Simulation summary

Formula  Case  Method  TS imaginary mode frequency with a frozen slab (absolute value) [cm-1]  q<sub>Bader</sub>(ads) at the TS [e]  ZPE correction to the forward barrier [eV]
reaction Ru(CH2CHCHCH2)(PhEt)* → Ru(cyclo[C(CHCH3)CHCHCHCHCH])(CH2CHCHCH2)* + H* on Ru(10-11)  PhEt: ethylbenzene  rev-vdW-DF2  948  -0.85  -0.19